{"formula": "Ni3AgAl4", "sg": "R3m", "xc": "DFT (PBEsol)", "mean density of states in a window of roughly ±0.2 eV centred on EF [states/eV per atom]": 0.859, "near-EF spin polarization [%]": -48.63, "maximum local spin moment [μ_B]": 0.624}
{"formula": "In7Al", "sg": "Fm-3m, No. 225", "xc": "r²SCAN+SOC", "remark": "doubtful", "mean density of states in a window of roughly ±0.4 eV centred on EF [states/eV per atom]": 0.541}